thenardite (disodium sulfate), (010)-oriented surface, 12.2 Å film; MACE-MPA-0 (machine-learned potential); γ_surf 0.47 J m⁻²
HfZrSi4 (space group Pmma), (100)-oriented surface, 5.5 Å film; vdW-DF-C09 (remark: doubtful: it includes the strain energy of another functional's geometry); γ_surf 2.04 J m⁻²
RuNiGeSi (space group P21), (100)-oriented surface, 9.4 Å film; r2SCAN; γ_surf 1.63 J m⁻²
YTi2Ga4 (space group I4/mmm), (101)-oriented surface, 8.3 Å film; LDA; γ_surf 1.61 J m⁻²
copper silver sulfide (space group Cmcm), (010)-oriented surface, 13.5 Å film; r2SCAN (remark: doubtful: it includes the strain energy of another functional's geometry); γ_surf 0.46 J m⁻²
α-stannous sulfide (space group Pnma), (010)-oriented surface, 4.0 Å film; PET-OMAD-S (machine-learned potential); γ_surf 0.32 J m⁻²
CuZnSTe (space group R3m), (11-20)-oriented surface, 7.6 Å film; r2SCAN+rVV10 (remark: doubtful: it includes the strain energy of another functional's geometry); γ_surf 0.57 J m⁻²
MgZn2Te3 (space group Imm2), (100)-oriented surface, 4.4 Å film; r2SCAN; γ_surf 0.27 J m⁻²